A surface Ir atom (bonded to H and 9 Ir; 1.2 Å below the adsorbate-free surface's top heavy atom) beside reacted HCl (split into Cl (on Ir) and H (on Ir)) on Ir(111)-(2×2) with 0.25 ML of O in fcc sites (adsorption density 0.98 nm⁻²) was studied in RPBE ΔSCF on r2SCAN+rVV10 geometries (remark: other products may be lower), where its Ir 4f7/2 XPS peak position on a Fermi-referenced binding-energy scale calibrated with one measured line equals 60.42 eV and its Ir 4f7/2 CLS relative to the substrate component equals -0.39 eV.